First-principles data

compound  symmetry  expt.  theory  remark  static εr
AgMoTeO6  P-31c, trigonal  -  r²SCAN and HSE06  -  13
r-BN  R3m  BN (hexagonal, P63/mmc): static permittivity = 4 (ceramic, 298 K, at 1 MHz)  r²SCAN and r²SCAN+rVV10  -  5
Dy3GaO6  Cmc21  -  r2SCAN  -  13
NaInTe2  I4/mcm, tetragonal  -  r²SCAN and r²SCAN+rVV10  -  19
SrIn2Te2Se2  Cccm, orthorhombic  -  r²SCAN and r²SCAN+rVV10  -  14
NiGa2S4 (nickel gallium sulfide)  P-3m1, trigonal  -  r²SCAN+rVV10 and PBEsol+U  -  9
Hf2ZrNi4Bi4  I-42m  -  r2SCAN  -  24
La3AlVSe7  P63, hexagonal  -  r²SCAN+rVV10 and HSE06  -  15
NaCl-type manganese telluride  -  MnTe (hexagonal, P63/mmc): static permittivity = 19.3 (single crystal, 300 K, unpolarised light, Kramers-Kronig of IR reflectance)  r²SCAN+rVV10 and HSE06  -  26
MgScO(BO3)  Pmc21, orthorhombic  -  r2SCAN  -  12
Zn2Al3CrO8  R-3m, rhombohedral  -  r²SCAN+U and HSE06  -  9
CaLaCrTaO6  Pc, monoclinic  -  r²SCAN+U and HSE06  -  22
perovskite KUO3  -  -  r²SCAN+U and HSE06  -  18
Sr2Ca(BO3)2  C2/m  -  r2SCAN  -  12
Ho2Be2SiO7  P-421m, tetragonal  -  r2SCAN  -  11
GaAl2(PO4)3  C2  -  r2SCAN  -  5
Cd5TeS4  I-4m2  -  r²SCAN and r²SCAN+rVV10  -  10
Ca2GaRhO5  Cmc21, orthorhombic  -  r2SCAN  -  14
BaS4O13  C2/c, monoclinic  -  r2SCAN  -  6
MgMnTe2  P-4m2, tetragonal  -  r²SCAN+rVV10 and PBEsol+U  -  8
CsFeS2  Immm  -  r²SCAN+rVV10 and HSE06  -  8
Zn2GeS4  I-42m, tetragonal  -  r2SCAN  -  8
Ca3IrO6  R-3, rhombohedral  -  r²SCAN and HSE06  -  12
chalcopyrite copper iron sulfide  -  -  r²SCAN and HSE06  -  13
Sn4O(PO4)2  P21/c, monoclinic  -  r2SCAN  -  11
CaBiO3  R3, rhombohedral  -  r2SCAN  -  21
ZnInGaSe2S2  P1, triclinic  -  r2SCAN  -  9
ZnBe2Te3  Cc, monoclinic  -  r2SCAN  -  9
Ba2LaFeO6  Fm-3m  -  r²SCAN+U and HSE06  -  29
Ba2SiO4 (barium orthosilicate)  Pnma, orthorhombic  -  r2SCAN  has imaginary modes  11
InAl3(BO3)4  R32, rhombohedral  -  r2SCAN  -  9
LaBiCu2O2Se2  P4mm  -  r2SCAN  -  50